First-principles data

Pb3MoO8 [Immm] by hybrid DFT (HSE06) (remark: doubtful: it includes the strain energy of another functional's geometry) => energy of mixing ΔE_mix (reference states: PbO2 and MoO2, both in space group P42/mnm) -17.44 meV/atom